{"formula": "H2Se adsorbed on α-quartz SiO2(0001) with 9.7 geminal silanols per nm²", "case": "coverage 0.70 per nm², intact", "xc": "r²SCAN+rVV10", "substrate deformation energy E_def,sub [eV]": 0.01, "deformation energy of the adsorbate [eV]": 0.00, "interaction energy of the deformed adsorbate and surface [eV]": -0.28, "non-local dispersion part of the adsorption energy [eV]": -0.13, "change in zero-point vibrational energy on adsorption [eV]": 0.03, "highest adsorbate harmonic frequency [cm-1]": 2435}